We ran HSE06 on the Ge_{Al}–Ga_{Al} complex in α-aluminum oxide (R-3c) (charge 0, spin 1/2, about C3 symmetry, nucleus: Al with 6 O at 1.84 to 1.99 Å, 3.47 Å from the atom with the most spin, mean of 3 alike) (remark: this charge is never the stable one) and found that its quadrupole coupling constant CQ(²⁷Al) is -3.31 MHz, its quadrupole asymmetry parameter is 0.69, its Voronoi atomic spin population ρ is 0.002 electrons, its integrated p spin density inside the atomic PAW sphere is 0.001 electrons and its atomic d spin population ρd (PAW sphere) is 0.001 electrons.
We ran PBEsol on HSE06 geometries on the H_{i}–Zr_{Al} complex in aluminum nitride (AlN) (charge -1, spin 1/2, about Cs symmetry, nucleus: Al with 4 N at 1.83 to 1.91 Å, 5.31 Å from the atom with the most spin) (remark: the sign means little, as η is near 1) and found that its quadrupole coupling constant CQ(²⁷Al) is -3.58 MHz.